DFT results

When AuFrSe [Cmcm, No. 63] is calculated with PBEsol, the calculated band gap is 1.46 eV.
We ran HSE06 on MoTi5 [P4/mmm, No. 123] and found that its calculated band gap is 0.00 eV.
We ran HSE06 on AlCo2Fe [Fm-3m, No. 225] (-0.75% strain applied along the [111] axis) and found that its calculated band gap is 0.00 eV.
We ran MS-PBEl on AlRuTi [P-62m, No. 189] and found that its calculated band gap is 0.00 eV.
When CW2 [Pnnm, No. 58] is calculated with HSE06, the calculated band gap is 0.00 eV. In the lab, CW2 (orthorhombic, Pbcn) shows a band gap of 0 eV (metallic, no gap).
When In2BiSb [P-4m2] is calculated with r2SCAN, the calculated band gap is 0.00 eV.
We ran HSE06 on MgBe4S2Se3 [Imm2] (on the lattice of CdBe4S2Se3) and found that its calculated band gap is 3.51 eV.
When MgO4Sc2 [Fd-3m, No. 227] is calculated with revM06, the calculated band gap is 7.84 eV.
When Li4Sb2Sr [R-3m, No. 166] is calculated with HSE06, the calculated band gap is 1.14 eV.
We ran r2SCAN on CdCuO2 [I-42d, No. 122] and found that its calculated band gap is 0.00 eV.
We ran PBEsol on Ti4SiC2Sb [P-6m2] and found that its calculated band gap is 0.00 eV.
When AsBiPSbTi4 [P2/m, No. 10] (+3% biaxial strain parallel to (001)) is calculated with HISS+SOC, the calculated band gap is 0.00 eV.